DFT results

Within LAK on r2SCAN geometries, an O atom (bonded to 2 In and 2 Zn; 3.53 Å from the defect) at an O vacancy (charge 0; the missing O was bonded to 2 In, 1 Ga and 1 Zn; nearest metals Ga at 1.4 Å, In at 2.0 Å, Zn at 2.5 Å, In at 2.7 Å and Zn at 3.2 Å) in amorphous InGaZnO4 (remark: such values missed their lab check; a learned potential made the glass) is found to have an electric quadrupole coupling constant C_Q of the O-17 nucleus of -3.16 MHz.